Computed values

DFT-LDA predicts that an isolated sheet of GaTeCl has an electron affinity (EA) of 4.27 eV.

GGA-PBEsol gives an isolated sheet of SnSb2Te4 (in-plane uniaxial ε = +6%, ⊥ shortest lattice translation) an electron affinity (EA) of 4.79 eV.

GGA-PBEsol gives an isolated sheet of Bi3AsSeSTe4 (remark: doubtful) an electron affinity (EA) of 4.41 eV.

HSE06@PBE predicts that a sheet of AgInI2 (+1.6% uniaxial strain along a shortest lattice vector) has an electron affinity (EA) of 3.20 eV.

optB88-vdW gives an isolated sheet of SnSe2 (tin(IV) selenide) (fixed ZrSe2 cell) an electron affinity (EA) of 5.42 eV.

DFT-LDA predicts that an isolated sheet of BiSbSe3 (ε_biax = +4.8% in plane) (remark: doubtful) has an electron affinity (EA) of 5.96 eV.

DFT-LDA gives an isolated sheet of SnS2 (tin(IV) sulfide) an electron affinity (EA) of 5.52 eV.

vdW-DF-cx gives a sheet of Ba2SnGeTe4 (remark: doubtful) an electron affinity (EA) of 2.88 eV.

GGA-PBE predicts that an isolated sheet of Bi2Sb2Te3Se3 (ε_biax = -1.6% in plane) has an electron affinity (EA) of 4.68 eV.

PBE+D3(BJ) predicts that an isolated sheet of InSbSeTe2 (remark: doubtful) has an electron affinity (EA) of 4.25 eV.

GGA-PBE predicts that an isolated sheet of V2Se3Te (remark: doubtful) has an electron affinity (EA) of 4.97 eV.

HSE06@PBE predicts that an isolated sheet of WS2 (tungsten disulphide) (in-plane uniaxial ε = +0.8%, ⊥ shortest lattice translation) has an electron affinity (EA) of 3.62 eV.

GGA-PBE predicts that an isolated sheet of CdBiSe2Cl has an electron affinity (EA) of 4.86 eV.

GGA-PBEsol predicts that an isolated sheet of Mo3S5Te (remark: doubtful) has an electron affinity (EA) of 3.69 eV.

PBEsol+D3(BJ)-ATM+SOC gives an isolated sheet of In2SeS (remark: doubtful) an electron affinity (EA) of 4.43 eV.

rSCAN gives an isolated sheet of ScSbSe2Te (ε_biax = +1% in plane) (remark: doubtful) an electron affinity (EA) of 5.05 eV.